First-principles data

At the DFT (PBEsol) level, AlB$_{4}$Sb$_{3}$As$_{2}$ (space group R3m) shows an electronic DOS in a window of about ±0.2 eV centered on the Fermi energy of 0.300 states/eV per atom.
According to DFT (PBEsol), Sr$_{3}$Al$_{2}$Ge$_{2}$ (space group Immm) (ε$_{biax}$ = -2.25% in the (100) plane) has an electronic DOS in a window of about ±0.2 eV centered on the Fermi energy of 0.308 states/eV per atom, an E$_{strained}$ − E$_{unstrained}$ of 8.909 meV atom⁻¹ and a mean in-plane stress σ$_{∥}$ (positive = tensile) of -2.330 GPa.
At the DFT (r2SCAN) level, Sc$_{2}$MnIr$_{3}$ (space group P-3m1) shows an electronic DOS in a window of about ±0.2 eV centered on the Fermi energy of 0.334 states/eV per atom, a spin polarization P close to the Fermi level of 41.26 % and a largest atomic spin magnetic moment of 3.982 μ_B.
According to hybrid DFT (HSE06), Sc2Sb (space group P4/nmm) has an electronic DOS in a window of about ±0.2 eV centered on the Fermi energy of 0.498 states/eV per atom.
At the GAM level, Pd3Se4 (space group C2/m) (-0.5% uniaxial strain along [100]) shows an electronic DOS in a window of about ±0.2 eV centered on the Fermi energy of 0.484 states/eV per atom.
At the hybrid DFT (HSE06) level, Ti$_{2}$IrGa$_{3}$ (space group R-3m) shows an electronic DOS in a window of about ±0.2 eV centered on the Fermi energy of 0.408 states/eV per atom.
According to optB88-vdW, CoIrGe$_{2}$ (space group P2$_{1}$) ([001] axis strained uniaxially by +1.6%) has an electronic DOS in a window of about ±0.2 eV centered on the Fermi energy of 0.375 states/eV per atom.
According to SCAN, yttrium phosphide (YP) (space group Cmcm) has an electronic DOS in a window of about ±0.2 eV centered on the Fermi energy of 0.056 states/eV per atom.